Computed values

We ran MACE-MPA-0+D3(BJ) (machine-learned potential) on monoclinic HfPt2S6 (C2/m, #12) and found that its lowest optical phonon at the zone centre (negative if imaginary) is 36.18 cm⁻¹.

When SrPt2SnGe (P4/nmm) is calculated with PET-OMAD-S (machine-learned potential), the lowest optical phonon at the zone centre (negative if imaginary) is -37.46 cm⁻¹.

We ran SevenNet-0 (machine-learned potential) on Sc2YAlO6 (R-3) and found that its lowest optical phonon at the zone centre (negative if imaginary) is 142.2 cm⁻¹.

We ran PET-OMat-S (machine-learned potential) on ZrNiGa (P63/mmc) and found that its lowest optical phonon at the zone centre (negative if imaginary) is -63.21 cm⁻¹.

We ran PET-OMat-S (machine-learned potential) on hexagonal Ta2WN3 (P-6, #174) and found that its lowest optical phonon at the zone centre (negative if imaginary) is 146.7 cm⁻¹.

When tetragonal RbMgCuTe2 (I-4m2, #119) is calculated with DFT (PBEsol), the lowest optical phonon at the zone centre (negative if imaginary) is 58.36 cm⁻¹, the mean electronic relative permittivity is 6.491 and the long-wavelength refractive index (mean over directions) is 2.548.

We ran DFT (PBEsol) on orthorhombic BeCd3SeTe3 (Amm2, #38) and found that its lowest optical phonon at the zone centre (negative if imaginary) is 29.33 cm⁻¹.

We ran PET-OMat-S (machine-learned potential) on orthorhombic ReFe2Si3 (Cmmm, #65) and found that its lowest optical phonon at the zone centre (negative if imaginary) is 130.1 cm⁻¹.

When tetragonal TiZrCN (P4/mmm, #123) is calculated with optB88-vdW, the lowest optical phonon at the zone centre (negative if imaginary) is 236.2 cm⁻¹.

We ran PET-MAD-S 1.6 (machine-learned potential) on orthorhombic Pd4Ag2Au3 (Immm, #71) and found that its lowest optical phonon at the zone centre (negative if imaginary) is 84.06 cm⁻¹.

We ran PET-OMat-S (machine-learned potential) on orthorhombic ordered Sc0.625Ga0.375N (C222, #21) and found that its lowest optical phonon at the zone centre (negative if imaginary) is 56.98 cm⁻¹.

When BaAu5Zn (I-4m2) is calculated with MACE-MPA-0 (machine-learned potential), the lowest optical phonon at the zone centre (negative if imaginary) is 12.05 cm⁻¹.